Simulation summary

[HSE06 ΔSCF on r2SCAN+rVV10 geometries] fluorinated monoclinic HfO2(001), with 7.6 bridging F per nm², C atom (bonded to 2 H and 2 C; one of 2 alike) of intact adsorbed Ru(EtCp)2, coverage 0.95 per nm² (remark: not checked against measurements; one of several forms of this termination; the surface is metastable, as it has a lower form): core-level C 1s binding-energy shift (relative to C bonded to 2 H and 2 C in gaseous Ru(EtCp)2) = -0.10 eV
[r2SCAN+rVV10] a free-standing (101) film of 6 cation layers cut from tetragonal (P42/nmc) Hf0.5Zr0.5O2, indexed on a 3.6 × 3.6 × 5.2 Å cell, Hf and Zr in alternate planes, with 2 H2O taken up on each face per 45 Å² cell (remark: not checked against measurements; sensitive to the arrangement of H): absolute vacuum-level difference between the two surfaces = 0.30 eV, IE shift vs. bare film (from bulk E_v, avg. of both faces) = -0.46 eV
[rev-vdW-DF2] AlH(CH₃) on Al/Rh-terminated RhAl(110) in the presence of preadsorbed rhodium (15.8 × 10¹⁴ atoms/cm²), 1.01 nm² surface supercell (remark: this method missed its lab check on clean surfaces; a bond is so stretched that an adsorbate may be little more than its pieces; a pose with a barely broken bond is lower; an adsorbed state may be short-lived): energy of formation from Al(s) and CH₄(g) = -1.90 eV, shift in adsorption energy vs. the clean surface (positive if weaker) = -0.54 eV
[LAK on r2SCAN geometries] a-InGaZnO (In:Ga:Zn = 2:1:1), O atom (bonded to 2 In, 1 Ga and 1 Zn; 3.25 Å from the defect) at an O vacancy (charge 0; the missing O was bonded to 1 In, 2 Ga and 1 Zn; nearest metals Ga at 1.6 Å, Ga at 1.6 Å, In at 2.2 Å, Zn at 2.4 Å and In at 3.7 Å) (remark: such values missed their lab check; a learned potential made the glass): nuclear quadrupole coupling constant C_Q of ¹⁷O = -1.89 MHz
[DFT (r2SCAN)] tantalum nitride (P6̄m2), Sᵢ diffusion, S sits on an N site and kicks that N out at equilibrium, highest saddle for migration in the (001) plane, coordination 3 N, 3 Ta (remark: rough, from a coarse k-mesh): trace of the relaxation volume tensor = 19.9 Å3
[ωB97M-V/C-PCM//B3LYP-D4] the aqueous cleavage of the In-As bond of In(OH)2(H2O)-AsH2 (a cluster model of InAs) by HF, no further explicit waters, etchant at 1 mol/L, a path on which the metal first binds the new group (remark: this method missed its lab check; in ωB97M-V/SMD it lies below a neighboring minimum, so is no barrier from that side; includes the metal's uptake of water; the metal may hold too few waters): ΔG(TS3, In–As cleavage) vs. separated reactants at 25 °C = 31.9 kJ/mol
[HSE06 ΔSCF on r2SCAN geometries] a-InZnO (In:Zn = 5:1), In atom (neighbours O at 2.07, 2.10, 2.12, 2.14 and 2.19 Å; nearest metal In at 3.14 Å; 2.56 Å from the defect) at interstitial H (charge +1; as a hydroxyl; nearest metals Zn at 2.5 Å, In at 2.6 Å, In at 2.6 Å, In at 3.0 Å and Zn at 3.2 Å) (remark: not checked against measurements; a learned potential made the glass; without the cell's charged background, about 0.2 eV higher per unit of positive charge): In 3d core-level shift (CLS) from the mean In binding energy in the pristine film = 0.22 eV
[harmonic transition-state theory on optB88-vdW//rev-vdW-DF2] HCHO(ad) → CH₂(ad) + O(ad) on Cp/Ru(0001) (Cp precoverage 1.9 × 10¹⁴ cm⁻²), 1.59 nm² surface supercell (remark: the same calculation in rev-vdW-DF2 missed its lab check on clean surfaces' barriers): base-10 logarithm of the forward reaction rate constant in s⁻¹ at 200 °C = 4.3, base-10 logarithm of the forward reaction rate constant in s⁻¹ at 300 °C = 5.9, base-10 logarithm of the forward reaction rate constant in s⁻¹ at 400 °C = 7.0, log10 k_b (s⁻¹ per site, unit coverages) at 300 °C = -2.7
[RPBE on rescaled r2SCAN geometries] Ag (Fm-3m), free-standing 0.71 nm thick (111) film, 3 atomic layers, with 6.9 O atoms/nm² adsorbed in an ordered layer on the top face, 300 K, current along [1-21] (remark: not checked against measurements): ballistic Landauer conductance per width = 5.31 G₀/nm, specific ballistic conductance G_b/A = 0.565 ×10¹⁵ S/m², ballistic conductance per unit area relative to bulk = 0.681, relative conductivity σ/σ_bulk (constant-τ approximation, same τ for both) = 0.370, majority-spin ballistic conductance fraction G_maj/(G_maj + G_min) = 55 %, G_bal/G_bal,clean along the same crystal direction = 0.650
[RPBE//r2SCAN+rVV10] otherwise clean Ge(001)-2×1, reaction SiH2Cl* → SiH2* + Cl* (decomposition of an adsorbed fragment; the group's Cl moves to a surface Ge atom that is bonded to its site, and its Si atom bonds to a surface Ge atom that is bonded to its site) at neighbouring atoms of two dimers in one row (Ge-SiH2Cl and Ge-Cl), 2.56 nm² cell (remark: not checked against measurements; the reference surface relaxed to a lower form): ΔE_rxn = 0.52 eV, ΔE_r to the product at the lowest-energy site found = 0.21 eV
[DFT (r2SCAN)] a-InGaZnO (In:Ga:Zn = 1:2:1), O atom (of a hydroxyl; neighbours In at 2.26 Å (which has 6 O), Zn at 2.34 Å (5 O), Zn at 2.42 Å (5 O), In at 2.64 Å (6 O); H at 0.968 Å; 0.97 Å from the defect) at interstitial H (charge -1; as a hydroxyl; nearest metals In at 2.5 Å, Zn at 2.6 Å, In at 2.7 Å, In at 2.7 Å and Zn at 2.8 Å) (remark: not checked against measurements; a learned potential made the glass; it may ionize in a larger cell; metals trap two of the electrons, and in HSE06 such forms are almost never as stable as charge +1; includes a lasting rearrangement of the glass; without the cell's charged background, about 0.2 eV higher per unit of positive charge; with the core hole its sign may differ): initial-state O 1s binding energy relative to the average for oxygen in the defect-free film = -0.01 eV, initial-state O 1s core-level shift (CLS) from the same atom's binding energy in the pristine structure = 0.58 eV
[RPBE on r2SCAN geometries] WSi2 (I4/mmm), Nb migration by the vacancy mechanism, on W's site, paired with a vacancy of W (remark: the same calculation in r2SCAN missed its lab check; may not be converged with the cell's size; a structure wasn't relaxed in its final electronic state; an upper bound): E_a for diffusion at constant c_v = 6.50 eV
[RPBE on rescaled r2SCAN geometries] Al₃Ni₂ (P3̄m1), He bound to the Al vacancy, lowest of the inequivalent Al sites, He coordinated by 5 Ni and 3 Al, vacancy formation included, He from He gas, removed Al referenced to the pure element (remark: not checked against measurements; a lower form may have been missed): solution energy without ZPE correction = 4.38 eV, impurity solution energy after r2SCAN zero-point correction = 4.44 eV
[HSE06 on r2SCAN geometries] amorphous In-Zn oxide (In:Zn = 2:1), O atom (bonded to 3 In at 2.05 to 2.14 Å), defect-free, quenched sample 5 (remark: such values missed their lab check; a learned potential made the glass): nuclear quadrupole coupling constant C_Q of ¹⁷O = 6.28 MHz
[rev-vdW-DF2] Zr(CH3CH(CH2)CH3)I3 adsorbed on Al-terminated D023-ZrAl3(110): net adsorbate charge (Bader partitioning of the electron density) = -1.32 e, work function shift on adsorption at 1 adsorbate per 1.47 nm² = -0.11 eV, ω_max of the adsorbate (harmonic) = 2994 1/cm
[TASK on r2SCAN geometries] GaAs (F-43m) with 6.25% of the Ga atoms replaced by Zr (1.4×10²¹ cm⁻³), periodic neutral impurities, r2SCAN lattice of the undoped host, spin-orbit coupling neglected (remark: not checked against measurements): mean energy of the majority-spin Zr d level in the conduction band above the valence band edge = 2.73 eV, E_d,min − E_V for the majority-spin Zr d level in the conduction band = 2.44 eV, top of the majority-spin Zr d level in the conduction band above the valence band edge = 3.03 eV, filling of the majority-spin Zr d level in the conduction band = 0.0 %, share on Zr of the majority-spin Zr d level in the conduction band = 35 %